r2SCAN+U run on CsCrF₄ (P6̄2m) finished: ΔE_hull = 0.0 meV/atom, volumetric mass density = 4.19 g/cc